First-principles data

crystal, space group, system, theory, result
WO₃, #221, -, r2SCAN, first-neighbor distance r(W–O) 1.90 Å
CuSi₂P₃, #9, "P antisite on the Si site, lattice site 4a (0.48 0.08 0.5), growth environment most favourable for its incorporation", r2SCAN with HSE06 band edges, "E_f(q = +1, EF = E_VBM) 0.44 eV; E_f(q = 0, EF = E_VBM) 1.39 eV; E_f(q = -1, EF = E_VBM) 2.51 eV"
NiPt₂, #139, "(001) slab, outermost layer Pt, subsurface Ni", r2SCAN, outward relaxation of surface Pt atoms relative to the slab center -0.01 Å
full-Heusler Ru₂CrGe, -, "(111) slab, outermost layer a half-occupied layer of Ru, subsurface Cr, from the bulk band edges", HSE06, electron affinity 3.3 eV